Calculations on AsS2 [C2221] with r²SCAN+rVV10 yield a V/N of 26.6 Å³/atom. Calculations on Ba2PtScO3 [P4/nmm, No. 129] with r2SCAN meta-GGA yield a total magnetic moment per atom of 0.00 μ_B/atom. With r2SCAN meta-GGA, we obtain for LiZr3Cd3TlB4 [P3m1, No. 156] a calculated VBM–CBM gap of 0.00 eV. With r2SCAN meta-GGA, we obtain for TmLu3Al8 [R3m, No. 160] a bulk modulus of 91 GPa. With RPBE, we obtain for a (021)-oriented surface of ZrSnGe [Cmcm, No. 63] a RPBE-calculated hydrogen adsorption energy ΔE_H* of 0.22 eV. Calculations on Mg2ReN3 [C2/m] with r2SCAN meta-GGA (remark: the magnetic order is undecided) yield a total magnetic moment per atom of 0.00 μ_B/atom. Calculations on α-Mg2C3 with HISS yield a calculated bandgap energy E_g from HISS of 2.75 eV and a calculated HISS minimum direct gap minus fundamental gap of 1.13 eV. Calculations on KSc2B2O2 [R-3m, No. 166] with r²SCAN+rVV10 yield a total magnetic moment per atom of 0.00 μ_B/atom. Calculations on MgPtMoO6 [P312, No. 149] with NEVPT2 yield a Ni(II) ³T2 crystal-field band energy of 0.89 eV, a Ni²⁺ ³T_1(F) absorption band energy of 1.52 eV and a Ni²⁺ ³A_2 → ³T_1(P) transition energy of 3.18 eV. Calculations on the (111) surface of Ni [Fm-3m] with RPBE yield a RPBE-calculated hydrogen adsorption energy ΔE_H* of -0.38 eV, a RPBE-calculated sulfur adsorption energy ΔE_S* of -1.60 eV and a RPBE adsorption energy difference E_ads(H) − E_ads(S) of 1.22 eV. With HSE06 hybrid DFT, we obtain for Ni2Cu2Zn3Ge [R-3m] a calculated VBM–CBM gap of 0.00 eV. With r2SCAN meta-GGA, we obtain for Cu5Si [P21, No. 4] an E_ads(H) from r2SCAN of -0.49 eV.